First-principles data

| Compound | System | Method | Remark | Electric quadrupole coupling constant C_Q of the O-17 nucleus [MHz] |
|---|---|---|---|---|
| amorphous InGaZnO4 | O atom (bonded to 2 Ga and 1 Zn; 2.60 Å from the defect) at an O vacancy holding one H (charge -1; as H on metal; the missing O was bonded to 1 In, 2 Ga and 1 Zn; nearest metals Ga at 1.8 Å, Ga at 2.1 Å, In at 2.3 Å, Zn at 2.4 Å and In at 3.7 Å) | HSE06 on r2SCAN geometries | such values missed their lab check; a learned potential made the glass; metals trap two of the electrons, and in HSE06 such forms are almost never as stable as charge +1 | 5.81 |